crystal; symmetry; method; density ρ [g/cm3]; average nearest-neighbor distance ⟨dNN⟩ [Å]; cell length a [Å]; cell parameter along the b axis [Å]; c [Å]; average nearest-neighbor distance around Zn (CN = 5) [Å]
Sr2ZnHg3Al4; #38; DFT (r2SCAN); 6.962; 2.769; 6.227; 6.168; 11.80; 2.589